DFT results

Within PBEsol on HSE06 geometries, a substitutional Ir atom in diamond cubic Si [Fd3̄m] (charge 0, spin 1/2, about C3v symmetry, nucleus: Si with 4 Si at 2.35 to 2.36 Å, 6.01 Å from the atom with the most spin, mean of 3 alike) is found to have a site spin magnetisation (Voronoi-cell integration) of 0.018 electrons. N-site O paired with a N vacancy defect in beta-N₄Si₃ (charge -1, spin 1/2, on the N site with 3 Si at a mean 1.73 Å and the N site with 3 Si at a mean 1.74 Å, about Cs symmetry, nucleus: Si with 4 N at 1.72 to 1.75 Å, 3.14 Å from the atom with the most spin, mean of 2 alike) was studied in HSE06, where its site spin magnetisation (Voronoi-cell integration) equals 0.003 electrons, its PAW-sphere s spin population of the atom equals 0.001 electrons, its p-orbital spin population in the atom's PAW sphere equals 0.001 electrons and its d-projected spin magnetization within the atom's PAW sphere equals 0.001 electrons. Si-site Ge paired with an O vacancy defect in α-quartz O₂Si [P3₂21] (charge +1, spin 1/2, about C1 symmetry, nucleus: Si with 4 O at 1.58 to 1.81 Å, part of the defect, 4.37 Å from the atom with the most spin) was studied in DD-PBE0 on HSE06 geometries (remark: this charge is never the stable one), where its site spin magnetisation (Voronoi-cell integration) equals 0.001 electrons. Si-site Ni in 4H-CSi [P6₃mc] (4H polytype, charge 0, spin 1, on the hexagonal site of Si, about Cs symmetry, nucleus: Si with 4 C at 1.88 to 1.89 Å, 3.1 Å from the atom with the most spin, mean of 2 alike) was studied in DD-PBE0 on HSE06 geometries, where its site spin magnetisation (Voronoi-cell integration) equals 0.014 electrons. Within HSE06, Hf-site In paired with an O vacancy defect in monoclinic HfO₂ (charge +2, spin 1/2, on the O site with 3 Hf at a mean 2.08 Å, about C1 symmetry, nucleus: Hf with 7 O at 2.06 to 2.24 Å, 3.38 Å from the atom with the most spin) is found to have a site spin magnetisation (Voronoi-cell integration) of -0.003 electrons and a d-projected spin magnetization within the atom's PAW sphere of -0.003 electrons.